Calculations on Ga3P2As (space group Pmn21) with PET-OMAD-S (machine-learned potential) yield a formation energy from the elements of -0.37 eV/atom. With r²SCAN, we obtain for CuAg<sub>7</sub> (space group Fm-3m) an electrical resistivity at 300 K of 2.4 micro-ohm cm. Calculations on B<sub>5</sub>P<sub>3</sub>Sb<sub>2</sub> (space group R3m) (+3% biaxial strain in the (0001) plane) with HSE06 yield a calculated E<sub>g</sub>^dir of 1.504 eV, an energy difference ΔE with respect to the unstrained lattice of 26.39 meV per atom and a mean in-plane stress (negative in compression) of 9.466 GPa. With HISS+SOC, we obtain for CuAuCaGe<sub>2</sub> (space group I-4m2) a calculated energy gap of 0.00 eV.